DFT results

Crystal & Symmetry & System & Theory & Remark & Result \\
\hline
an intermediate of the gas-phase ligand exchange Ta(CH3O)5 + BH3 → TaH(CH3O)4 + BH2OCH3 & - & singlet, with both the old and the new bonds & ωB97M-V//ωB97X-D3(BJ) & not checked against measurements & enthalpy at 298 K relative to the separated reactants -139.1 kJ/mol \\
gas-phase reaction [GaMe2(OiPr)]2 → 2 GaMe2(OiPr) & - & - & a collision-limit estimate on PBE0-D3(BJ) & not checked against measurements & log10 of an upper bound on the high-pressure rate constant in s⁻¹ (200 °C) 0.6; log10 of an upper bound on the high-pressure rate constant in s⁻¹ (300 °C) 4.2; log10 of an upper bound on the high-pressure rate constant in s⁻¹ (400 °C) 6.6 \\
reaction Ta((CH3)3CNH)(NH)* → Ta((CH3)3CN)(NH)* + H* on N-terminated ε-TaN(10-11) & - & - & rev-vdW-DF2 & this method missed its lab check & activation barrier from the adsorbed reactant 0.77 eV \\
gas-phase ion-pair formation e⁻ + SbMe2(iPr) → SbMe2⁻ + iPr⁺ + e⁻ & - & - & PBE0-D3(BJ)//ωB97X-D3(BJ) & not checked against measurements & thermochemical threshold energy at 0 K 8.74 eV \\
clean W(110) & - & surface W atom (bonded to 10 W, and to C of the adsorbate; level with the adsorbate-free surface's top heavy atom; one of 2 alike) beside intact adsorbed benzene, adsorbate coverage of 0.88 per nm² & r2SCAN on r2SCAN+rVV10 geometries & - & Bader charge of W (ground state) 0.13 e; Bader charge of W (with the core hole, counting its charge) -0.47 e; range of the initial-state W 4f7/2 shifts over the like atoms (highest less lowest) 0.14 eV \\
gas-phase dissociative electron attachment e⁻ + MoCpMe → MoMe⁻ + Cp & - & - & CCSD(T)//ωB97X-D3(BJ) & not checked against measurements; some of this molecule's thresholds have a large triples correction & thermochemical threshold energy at 0 K 2.85 eV \\
IrO(hfac) adsorbed on the Ir(111) surface & - & hfac: hexafluoroacetylacetonate & rev-vdW-DF2 & - & shortest bond from adsorbate Ir to surface Ir 2.47 Å; shortest bond from adsorbate O to surface Ir 1.98 Å; shortest bond from adsorbate C to surface Ir 2.15 Å; longest Ir-O bond length within the adsorbate 2.09 Å; longest O-C bond length within the adsorbate 1.42 Å; longest C-C bond length within the adsorbate 1.54 Å \\
amorphous In-Ga-Zn oxide (In:Ga:Zn = 4:1:1) & - & O atom (bonded to 3 In and 1 Ga; 3.51 Å from the defect) at interstitial H (charge +1; as a hydroxyl; nearest metals In at 2.6 Å, Zn at 2.6 Å, In at 2.7 Å, In at 2.8 Å and Ga at 3.2 Å) & r²SCAN & not checked against measurements; a learned potential made the glass; without the cell's charged background, about 0.2 eV higher per unit of positive charge; with the core hole its sign may differ & initial-state O 1s binding-energy shift (relative to its element's mean in the defect-free film) 0.23 eV; initial-state O 1s binding-energy shift (relative to the same atom without the defect) 0.18 eV \\
anatase TiO2 with 2 La for Ti and 1 O vacancy in 12 formula units & - & lowest arrangement found, stress-free, space group P1 & r2SCAN+rVV10 & not checked against measurements; the anatase cell is partly reconstructed & share of O in the valence band edge 0.94; share of Ti in the valence band edge 0.05; share of Ti in the conduction band edge 0.93; share of O in the conduction band edge 0.06 \\
amorphous mixed oxide of indium, gallium and zinc in the atomic proportions 2:2:1 & - & In atom (with a share of the trapped electrons; neighbours O at 2.11, 2.13 and 2.18 Å; nearest metal In at 2.87 Å; 6.32 Å from the defect) at interstitial H (charge -1; as a hydroxyl; nearest metals Ga at 2.6 Å, In at 2.6 Å, Ga at 2.6 Å, In at 2.7 Å and Ga at 3.1 Å) & r²SCAN & a learned potential made the glass; it may ionize in a larger cell; metals trap two of the electrons, and in HSE06 such forms are almost never as stable as charge +1 & gain of s electrons in the atom's sphere (relative to the same atom without the defect) 0.15 \\
amorphous In-Ga-Zn oxide (In:Ga:Zn = 1:4:1) & - & Ga atom (bonded to 4 O at 1.82 to 1.95 Å), defect-free, quenched sample 1 & r²SCAN & such values missed their lab check; a learned potential made the glass & quadrupole coupling C_Q of ⁷¹Ga 14.3 MHz; field-gradient asymmetry η 0.62 \\
amorphous mixed oxide of indium, gallium and zinc in the atomic proportions 3:1:1 & - & O atom (bonded to 3 In; 3.70 Å from the defect) at an O vacancy (charge 0; the missing O was bonded to 2 In and 1 Zn; nearest metals In at 1.7 Å, Zn at 1.8 Å, In at 1.9 Å, In at 3.3 Å and Zn at 3.3 Å) & r²SCAN & such values missed their lab check; a learned potential made the glass; it may ionize in a larger cell; includes a lasting rearrangement of the glass & quadrupole coupling C_Q of ¹⁷O -4.29 MHz; field-gradient asymmetry η 0.84 \\
Ga2In≡As• dangling-bond center near the Al$_2$O$_3$/In$_{0.5}$Ga$_{0.5}$As(110) interface & - & 0.6 Å below interface 1 on the In$_{0.5}$Ga$_{0.5}$As side, top Al$_2$O$_3$/In$_{0.5}$Ga$_{0.5}$As(110) interface & HISS & one site in one model; shallow levels aren't counted; the defect moves or rebonds away from this site; a charge may be bound only by the small cell & stable charge with the Fermi level at the VBM of In0.5Ga0.5As 0.00 e; stable charge with the Fermi level at the CBM of In0.5Ga0.5As -1 e \\
amorphous oxide of In and Zn in the atomic ratio 1:2 & - & O atom (bonded to 2 In and 2 Zn; 2.49 Å from the defect) at an O vacancy holding two H (charge 0; as two H on metals; the missing O was bonded to 2 In and 2 Zn; nearest metals Zn at 1.9 Å, In at 2.1 Å, In at 2.2 Å, Zn at 3.0 Å and Zn at 3.3 Å) & LAK on r2SCAN geometries & such values missed their lab check; a learned potential made the glass & quadrupole coupling C_Q of ¹⁷O 1.88 MHz \\
aqueous reaction in which HF breaks the Sn-O bond of the Sn(CH$_3$)(OH)$_2$-OSn(OH)$_2$CH$_3$ cluster (a model for a tin-oxo metal oxide resist) & - & extra explicit waters: 3, etchant: 1 M, path: new group binds to the metal first & r2SCAN-D4/SMD//B3LYP-D4 & this method missed its lab check; the change with temperature is unreliable; the metal has fewer neighbors than in many solids, so may react far more easily than its film; the metal may hold too few waters; ωB97M-V's barriers on metals are below measured ones; forms with a further bridge, which can be much lower, were left out & log10 of the Eyring rate per bond in s⁻¹ (80 °C, 1 mol/L of etchant) 6.0 \\
wurtzite zinc(II) oxide & - & Na-vacancy pair (Na$_\text{Zn}$–Va$_\text{O}$), charge -1, atom: Zn with 3 O at 2.01 to 2.03 Å and 2 Zn at 2.72 to 2.73 Å, 1.7 Å from the defect & PBEsol ΔSCF on r2SCAN geometries & such values missed their lab check, which had only other elements & core-level Zn 2p binding-energy shift (relative to the perfect crystal) -0.04 eV \\
the reaction MoO2Cl2* → MoOCl2* + O* on Mo(110) precovered with 7.1 NH per nm² & - & 1.12 nm² cell & harmonic transition-state theory on RPBE//rev-vdW-DF2 & the layer rearranges into a higher form than its reference, and a lower one may exist; an adsorbed state may be short-lived; it may split as it lands; the layer has a lower arrangement that the search missed; the search may have missed a lower arrangement of the layer; may be too fast, as any rise to the separated fragments isn't counted & log10 of the forward rate constant in s⁻¹ (200 °C) 8.6; log10 of the forward rate constant in s⁻¹ (300 °C) 9.3; log10 of the forward rate constant in s⁻¹ (400 °C) 9.8 \\
gas-phase dissociative ionization e⁻ + Al(SiMe3)Cl2 → AlCl2 + SiMe3⁺ + 2 e⁻ & - & - & ωB97M-V//ωB97X-D3(BJ) & not checked against measurements & thermochemical threshold energy at 0 K 9.22 eV \\
indium gallium zinc oxide (InGaZnO$_4$) & P2/m & Hf-vacancy pair (Hf$_\text{In}$–Va$_\text{Zn}$), Ga and Zn ordered in rows, charge 0, spin 1/2, on the In site with 6 O at a mean 2.19 Å, about C1 symmetry, nucleus: Hf with 7 O at 2.00 to 2.44 Å, part of the defect, 4.31 Å from the atom with the most spin & DD-PBE0 on HSE06 geometries & this charge is never the stable one; the isotropic part lacks core polarization & isotropic ¹⁷⁷Hf hyperfine coupling a -0.29 MHz; axial ¹⁷⁷Hf hyperfine coupling b (A∥ = a + 2b) 0.08 MHz \\
amorphous mixed oxide of indium, gallium and zinc in the atomic proportions 1:3:6 & - & Zn atom (neighbours O at 1.88, 1.90, 1.96 and 2.11 Å; nearest metal Zn at 2.89 Å; 4.42 Å from the defect) at interstitial H (charge 0; as H on metal; nearest metals Zn at 1.7 Å, Zn at 1.7 Å, Zn at 2.8 Å, Zn at 3.0 Å and Zn at 3.1 Å) & LAK on r2SCAN geometries & a learned potential made the glass; the structure isn't a minimum in HSE06; the isotropic part lacks core polarization; this form is never the stable one in HSE06 & isotropic ⁶⁷Zn hyperfine coupling -27.7 MHz; principal ⁶⁷Zn hyperfine value (smallest in size) -17.2 MHz; principal ⁶⁷Zn hyperfine value (middle in size) -27.1 MHz; principal ⁶⁷Zn hyperfine value (largest in size) -38.8 MHz \\
w-CoO(0001) with a bridging OH density of 5.7 × 10¹⁴ cm⁻² (Co native oxide model) & - & reaction Hf(NEtMe)4 → Hf(NEtMe)3* + NEtMe* (with further changes of bonds; Hf(NEtMe)4 = tetrakis(ethylmethylamido)hafnium), simulation cell cross-section 1.40 nm² & r2SCAN+rVV10 & this method missed its lab check on barriers; a higher saddle may lie on the way & transition-state energy (relative to the separated reactants) -1.55 eV \\
gaseous W(PF3)2 & - & name: bis(trifluorophosphine)tungsten & ωB97X-D3(BJ) & - & zero-point energy 0.580 eV \\
Si(001)-(2×1) with SB steps lacking rebonded edge atoms and H passivation away from the reaction site & - & reaction SiHCl3(g) → SiCl3* + H* (dissociative adsorption) at two neighbouring atoms of a step's edge (bare Si and bare Si), periodic surface cell, 4.73 nm² & r2SCAN+rVV10 & not checked against measurements & adsorption energy before reaction (negative if bound) -0.38 eV; reaction energy (from the separated reactants to the product) -2.18 eV \\
amorphous SiO2 on rutile SnO2(101) & - & O atom (bonded to 1 Si at 1.69 Å and 2 Sn at 2.05 to 2.08 Å; 0.7 Å into the rutile SnO2 from the interface) in a stack & PBEsol ΔSCF on HSE06 geometries & atoms' shifts narrowly missed their lab check; one small model of the interface & core-level O 1s binding-energy shift (relative to the mean line inside the rutile SnO2) 0.99 eV; initial-state part of the O 1s shift (relative to the mean line inside the rutile SnO2) 0.41 eV; final-state (screening) part of the O 1s shift (relative to the mean line inside the rutile SnO2) 0.58 eV \\